Computed values

Experiment gives CaO (Fm-3m) a density of 3.32 g/cm³ (lime, cubic). When rock-salt CaO [Fm-3m] is calculated with DFT (PBEsol), the D_calc is 3.419 g/cm³ and the mean interatomic distance between calcium and its 6 nearest neighbouring atoms is 2.388 Å.
Measurements on unstrained GaSb (F-43m) find a transverse speed of sound of 2.52 km/s and a Debye temperature of 269 K. We ran DFT (PBEsol) on zinc-blende GaSb [F-43m] (+1% biaxial strain in the (001) plane) and found that its aggregate shear-wave velocity V_S is 2.364 km/s and its Debye temperature derived from elastic moduli is 254.6 K.